Computed values

| crystal | space group | case | functional | ionization energy [eV] |
|---|---|---|---|---|
| tin selenide (SnSe₂) | R-3m | isolated sheet, number of layers: 1 | MS-PBEl | 6.07 |